the reaction MoH2Cp2* + O* → MoH2(cyclo[CCHCHCHCH])(Cp)* + OH* on Mo(321) by RPBE//rev-vdW-DF2 (remark: this method puts whole depositions too far uphill) -> reaction energy (each species adsorbed separately) -0.22 eV
fcc Rh(111)/bcc W(110)/fcc Rh(111) sandwich with 4 atomic layers of W, bottom-up layer order, 6:5:6 surface meshes in the common cell, largest strain 2.6%, in-plane misorientation of close-packed rows 19° between layers 1 and 2 and 19° between layers 2 and 3, twinned electrodes by RPBE (remark: the same calculation in r2SCAN missed its lab check; an idealized interface) -> work of adhesion (between the W and the upper Rh) 4.50 J/m²
C in the asymmetric (10 9̄ 1̄ 7)/(5 1̄1 6 7) boundary of a 22°-misoriented hcp Ru bicrystal, lowest configuration found in the search, areal density 3.37 solute atoms/nm² by RPBE (remark: not checked against measurements) -> segregation energy from its most stable site in bulk Ru (negative if bound) (mean per solute atom) -1.40 eV
glassy SiO₂, one H2O molecule by PBE0-D3(BJ) on r2SCAN+rVV10 geometries (remark: not checked against measurements; a learned potential made the glass) -> solution energy at the lowest site (from the free gas, negative if bound, median over 5 cells) -0.43 eV
one V atom on free-standing graphene with a four-atom hole (one C and its three neighbours) whose 6 rim atoms each carry one H by RPBE on r2SCAN+rVV10 geometries (remark: the same calculation in r2SCAN+rVV10 missed its lab check; may not be converged) -> energy relative to the free atom (at the transition state for passing through) -1.61 eV, energy relative to an adatom on the pristine sheet (at the transition state for passing through) -0.95 eV
tantalum disilicide in P6₂22, no. 180, point defect Au_{Si}, chemical potentials bounded by the elemental phases or spontaneous vacancy formation, competing compounds not considered by optB86b-vdW on r2SCAN geometries (remark: not checked against measurements) -> solution energy (Ta-rich, Au from bulk Au) 0.67 eV, solution energy (Si-rich, Au from bulk Au) 1.35 eV
cubic diamond (carbon), point defect Naᵢ, q = +1 by HSE06 (remark: from a small supercell, whose images affect the defect strongly) -> on-site force constant of Na (in any direction) 57.3 eV/Å²
indium gallium zinc oxide in R3m, no. 160, point defect Hᵢ, ordered cell, defect charge +1 by r2SCAN -> distance from H to O (the nearest O) 0.97 Å, distance from H to Zn (the 3 nearest Zn) 2.23 Å, distance from H to O (the 2nd to 4th nearest O) 2.23 Å, distance from H to In (the nearest In) 2.38 Å
CoSi₂(111) without adsorbates, its outer trilayer consisting of one Co plane between two Si planes, O atom (bonded to C, and to Si of the surface; one of 2 alike) of intact adsorbed CO2, at a coverage of 0.91/nm² by RPBE ΔSCF on r2SCAN+rVV10 geometries (remark: its lab check passed, but had no case like this) -> core-level O 1s binding energy (from the Fermi level, calibrated to one measured line) 531.60 eV
gas-phase DEA reaction OsBr₄ + e⁻ → OsBr₃ + Br⁻ by B2GP-PLYP-D3(BJ)//ωB97X-D3(BJ) (remark: not checked against measurements; a ground state's spin is unsure) -> thermochemical threshold energy at 0 K -0.42 eV
HF on Si-terminated tetragonal MoSi₂(112) by rev-vdW-DF2 (remark: this method missed its lab check) -> adsorption energy (negative if bound) -0.26 eV
single Cl adatom on 1L-MoS₂ by HSE06//r2SCAN+rVV10 (remark: the same calculation in r2SCAN+rVV10 missed its lab check on barriers) -> hopping diffusion barrier in the easiest direction 0.328 eV